A Ga atom (neighbours O at 1.82, 1.82, 1.85 and 1.91 Å; nearest metal In at 2.99 Å; 2.52 Å from the defect) at interstitial H (charge +1; as a hydroxyl; nearest metals Zn at 2.4 Å, Ga at 2.5 Å, Ga at 2.5 Å, In at 2.6 Å and In at 3.0 Å) in InGaZnO₄ in a low-density amorphous state at 5.53 g/cm³ was studied in DFT (r2SCAN) (remark: such values missed their lab check; a learned potential made the glass; the sign means little, as η is near 1), where its nuclear quadrupole coupling constant C_Q of ⁷¹Ga equals 19.3 MHz and its EFG tensor asymmetry equals 0.90.